[optPBE-vdW] PtSSe in C2/m, +1.2% biaxial strain in the (100) plane: energy relative to the unstrained cell = 3.247 meV/atom, mean in-plane stress, positive in tension = 1.954 GPa